We ran r2SCAN+rVV10 on monoclinic Bi4In3Sn in C2/m and found that its energy width ΔE of the hyperbolic window is 0.00 eV and its average interband contribution to Im(ε) in the 800–2500 nm range is 74.